First-principles data

Within DFT (PBEsol), AlPO4 [I-4] (-2.25% biaxial strain in the (001) plane, other dimensions held) is found to have a ΔE vs. the undeformed cell of 1.928 meV atom⁻¹ and a mean biaxial stress (tension positive) of -0.897 GPa. Within DFT (r2SCAN), β-tridymite silicon(IV) oxide (uniaxial [11-20] strain of +2.4%) is found to have a ΔE vs. the undeformed cell of 4.631 meV atom⁻¹ and a uniaxial stress σ (positive in tension) of 3.830 GPa. ordered Mg0.25Cd0.25Zn0.5O [Cm, monoclinic] (uniaxial [010] strain of -3%) was studied in DFT (PBEsol), where its ΔE vs. the undeformed cell equals 3.783 meV atom⁻¹ and its uniaxial stress σ (positive in tension) equals -3.088 GPa. Within DFT (LDA), Y2Ni2SiTe [R3m] (-1% biaxial strain in the (0001) plane) is found to have a ΔE vs. the undeformed cell of 2.027 meV atom⁻¹ and a mean biaxial stress (tension positive) of -1.683 GPa.